Calculated properties

When K2HfWO6 (Fm-3m, cubic) is calculated with GGA-PBEsol (remark: doubtful), the harmonic mean of the directional hole effective masses is 1.513 m0.

When CaZn2Se3 (P3m1) is calculated with r²SCAN, the harmonic mean of the directional hole effective masses is 0.564 m0.

When Ge2Bi2S2Te3 (R3m, rhombohedral) is calculated with r2SCAN+rVV10 (remark: doubtful: two programs disagree under rVV10), the harmonic mean of the directional hole effective masses is 0.423 m0.

When Hf3SnS8 (P2, monoclinic) is calculated with MS-B86bl, the harmonic mean of the directional hole effective masses is 0.415 m0 and the mixing energy relative to SnS2 and HfS2 in the Pbcn structure is 6.166 meV/atom.